First-principles data

With r²SCAN molecular dynamics, we obtain for one impact of a neutral 6.8 eV Xe atom on pristine platinum (111) surface (target at 0 K, bombarded at 30° to the normal, line of incidence 1.53 and 1.72 Å from two Pt atoms in the top surface plane, depth zero at the highest host atom, negative on the vacuum side) (remark: one trajectory, not a mean) a potential energy change at 122.6 fs of 2.34 eV, a potential energy change at 158.6 fs of 2.40 eV, a potential energy change at 218.6 fs of 2.43 eV, a potential energy change at 248.6 fs of 2.42 eV, a potential energy change at 278.6 fs of 2.27 eV and a potential energy change at 338.6 fs of 1.37 eV.
Calculations on one impact of a neutral 25 eV He atom on pristine tungsten (100) surface (incidence ⊥ surface, top-layer W 0.42 Å off the incident axis, another W 1.76 Å off it at depth 1.5 Å, slab T = 0 K, depth from the top host atom (+ below, − above)) with r²SCAN molecular dynamics (remark: one trajectory, not a mean) yield a potential energy change at 13 fs of 1.16 eV, a potential energy change at 15 fs of 0.48 eV, a potential energy change at 16.9 fs of 0.22 eV, a potential energy change at 20.8 fs of 0.17 eV, a potential energy change at 22.7 fs of 0.19 eV and a potential energy change at 62.9 fs of 1.10 eV.
With r²SCAN molecular dynamics, we obtain for one impact of a neutral 36 eV Ar atom on graphite(0001) slab (incident perpendicular to a 0 K slab, targeted 0.1 Å from the middle of the widest opening between the top atoms, undeflected path passing 1.32 Å from one top C atom and 1.36 Å from another, depths positive below and negative above the uppermost host atom) (remark: one trajectory, not a mean) a potential energy change at 1 fs of -0.02 eV, a potential energy change at 5.9 fs of 0.46 eV, a potential energy change at 10.9 fs of 3.80 eV, a potential energy change at 16.6 fs of 15.01 eV, a potential energy change at 19.4 fs of 20.05 eV and a potential energy change at 37.2 fs of 20.94 eV.
With r²SCAN molecular dynamics, we obtain for one impact of a neutral 15 eV Ar atom on Si(100)-(2×1), with one F on each dimer atom (incident along the normal, aimed at a point 0.1 Å from the highest atom, which is F, on a line that passes 0.11 Å from F 1.5 Å above the top and 0.60 Å from Si at the top, slab at 0 K, depths below the host's highest atom, negative above it) (remark: the total energy wasn't well conserved; one trajectory, not a mean) a potential energy change at 111.6 fs of 9.44 eV, a potential energy change at 153.6 fs of 10.43 eV, a potential energy change at 237.6 fs of 8.42 eV, a potential energy change at 279.6 fs of 8.80 eV, a potential energy change at 321.6 fs of 8.34 eV and a potential energy change at 399.6 fs of 7.62 eV.
With r²SCAN molecular dynamics, we obtain for the recoil ejection of Br from the surface of initially bare monoclinic HfO2(-111), then modified (O replaced by 2 Br: 0.8 per nm²) (kick along the outward normal to the Br atom, which has 2 Br-Hf bonds to the surface and lies 0.20 Å below the highest atom, 1.31 nm² cell at 0 K, one trajectory after a recoil of 5.881 eV) (remark: the fragment may still share charge with the slab where its flight was stopped) a potential energy change at 129.37 fs of 4.17 eV.
Calculations on one impact of a neutral 5 eV F atom on rearranged form of amorphous SiO2 with F (incident along the normal, aimed at a point 0.1 Å from the highest Si atom, on a line that passes 0.89 Å from F 0.8 Å above the top and 0.10 Å from Si 0.4 Å below the top, slab at 0 K, depths below the host's highest atom, negative above it) with r²SCAN molecular dynamics (remark: one trajectory, not a mean; a learned potential made the glass) yield a potential energy change at 1.3 fs of -0.03 eV, a potential energy change at 10.1 fs of -0.07 eV, a potential energy change at 19 fs of 0.53 eV, a potential energy change at 24.8 fs of 1.69 eV, a potential energy change at 32.3 fs of 0.63 eV and a potential energy change at 47 fs of 1.00 eV.
Calculations on the recoil ejection of Mg from the surface of clean MgO(100) (outward normal impulse on the magnesium atom, bound to the surface via 5 oxygen neighbors and recessed 0.04 Å from the highest atom, recoil energy 12.64 eV, one trajectory in a 1.41 nm² cell at 0 K) with r²SCAN molecular dynamics yield a potential energy change at 62.32 fs of 11.08 eV and a potential energy change at 86.32 fs of 11.67 eV.
Calculations on the recoil ejection of SiH from the surface of H-terminated Si<sub>0.5</sub>Ge<sub>0.5</sub>(100)-(2×1) (one H per dimer atom) (kick 25° from the outward normal at a random open azimuth to the group SiH as a whole, which has 3 Si-Ge bonds to the surface and whose Si lies 1.47 Å below the highest atom, 1.22 nm² cell at 0 K, one trajectory after a recoil of 8.095 eV) with r²SCAN molecular dynamics yield a potential energy change at 138.88 fs of 6.89 eV and a potential energy change at 178.57 fs of 6.54 eV.